Simulation summary

Within r²SCAN-D4/SMD//B3LYP-D4, Sc-O bond breaking by aqueous H2O2 in the Sc(OH)2(H2O)-OSi(OH)3 cluster model of Sc silicate without splitting the etchant's O-O bond (3 further explicit waters, etchant at 1 mol/L, an alternative to the lowest path found, a path on which the metal first binds the new group) (remark: this method missed its lab check; rough, as a constrained structure stands in for a saddle; the metal has fewer neighbors than in many solids, so may react far more easily than its film; the metal may hold too few waters; ωB97M-V's barriers on metals are below measured ones; forms with a further bridge, which can be much lower, were left out) is found to have a ΔG‡(25 °C, largest rise from reactants or any earlier minimum) of 52.6 kJ/mol.

Within harmonic transition-state theory on r²SCAN+rVV10//rev-vdW-DF2, Ir(CH3C(O)CHC(CH2)O)(CO)2(ads) → Ir(CO)2(ads) + CH3C(O)CHC(CH2)O(ads) on Ir(100) (remark: the same calculation in rev-vdW-DF2 missed its lab check on barriers; no saddle was found on the path) is found to have a log10 of the rate constant of the forward reaction in s⁻¹ at 200 °C of 7.7, a log10 of the rate constant of the forward reaction in s⁻¹ at 300 °C of 8.8, a log10 of the rate constant of the forward reaction in s⁻¹ at 400 °C of 9.6 and a log10(k_rev/s⁻¹) at 300 °C, per site at unit coverages of 6.5.

one Si atom on free-standing monolayer h-BN with a 21.8° tilt grain boundary of pentagons and heptagons containing B–B bonds (the relaxed defect's two sides differ, and one is called the upper) was studied in RPBE-D3(0) on r²SCAN+rVV10 geometries (remark: r2SCAN+rVV10 missed the one such barrier measured; bonds of the sheet break open; partly strain, at r2SCAN+rVV10's lattice constant), where its energy of the membrane-crossing transition state relative to the separated atom and sheet equals 0.49 eV and its TS energy for passing through the layer relative to the pristine-layer adatom equals 1.15 eV.

Within r2SCAN, a defect pair of interstitial C and a S-on-C substitution in 4H-silicon carbide (on the hexagonal site of C, net spin 1 μB at charge +1 and 0 μB at charge 0, in a metastable form at charge 0) (remark: such energies were too low in their lab check) is found to have an Eem for electron capture at q = +1 (vertical, if radiative) of 0.86 eV, a vertical excitation energy from the defect level to the CBM, initial charge state 0 of 1.87 eV, a photon energy of vertical emission on hole capture at charge 0, if radiative of 0.74 eV and a vertical excitation energy from the VBM to the defect level, initial charge state +1 of 1.75 eV.

Within TASK, an O vacancy near the interface of a-HfO2 on ML WSe2 (5.2 Å into the amorphous HfO2 from interface 1, at a site bonded to 4 Hf) (remark: one site in one model; shallow levels aren't counted; a nearby site is lower; a lower state of another sort isn't counted; a lower structure may be missing) is found to have a thermodynamically stable charge state for a Fermi energy at the VBM of single-layer WSe2 of 2 e and a lowest-energy charge state when the Fermi level is at the conduction band edge of the WSe2 monolayer of 0.00 e.

Within HSE06 ΔSCF, an In atom (bonded to 4 O at 2.16 to 2.34 Å and 1 Ga at 2.77 Å; 1.9 Å from the defect's centre; 6.3 Å into the amorphous InGaZnO4 from the other interface) at an O vacancy (charge 0; 6.3 Å into the amorphous InGaZnO4 from the interface) in a stack of amorphous HfO2/amorphous InGaZnO4 heterostructure (remark: atoms' shifts narrowly missed their lab check; one small model of the interface; includes a wider rearrangement of the stack) is found to have an In 3d CLS vs. the same atom with the defect absent of -0.10 eV.

Within HISS, a gallium vacancy near the interface of Al2O3 with the (110) surface of In0.5Ga0.5As (1.0 Å into the In0.5Ga0.5As from interface 1, the upper (110) face of In0.5Ga0.5As against Al2O3, at a site bonded to 3 As + 1 O) (remark: one site in one model; one charge is only metastable; includes a wider rearrangement of the stack; the carrier is trapped on other atoms nearby; the same calculation in HSE06 missed its lab check) is found to have a -2/-3 CTL relative to the In0.5Ga0.5As VBM of 1.09 eV.

Within HSE06 on r²SCAN+rVV10 geometries, a CuInP2S6-type monolayer of CuInP2Se6 (at +1% biaxial strain, in a form with no polar shift, on the polar form's lattice) (remark: not checked against measurements) is found to have a total energy referenced to the polar configuration of 134.15 meV per 10-atom cell.